With PBEsol+SOC, we obtain for MnPt3 (P4/mmm, No. 123) (remark: not the ground state) a density of states within about 0.2 eV of the Fermi level of 1.079 states/eV per atom, a largest spin moment on one atom of 3.385 μB and a largest orbital moment on one atom, in size of 0.067 μB. In experiments on MnPt3 (Pm-3m), the ordered moment is 3.6 μB (for Mn). Calculations on RhNi (I41/amd) with MACE-MPA-0 (machine-learned potential) yield a volume of 12.7 Å³ per atom. With AM05, we obtain for hexagonal close-packed aluminium a calculated band gap of 0.00 eV. In experiments on Al (phase not stated), the band gap is 0 eV (a metal, no gap). Calculations on PbS3SeSn2Zn (Cm, No. 8) with DFT-HSE06 yield a calculated smallest direct gap of 1.000 eV.